Calculated properties

| crystal | theory | remark | ΔE_sub of C relative to the most stable C state there [eV] | relative stability of the C interstitial (energy above the lowest-energy C state there) [eV] |
|---|---|---|---|---|
| C diffusion along the Σ3(111)[1-10] symmetric tilt GB in fcc Cu | DFT-r2SCAN | this method missed its lab check | 1.05 | 0.00 |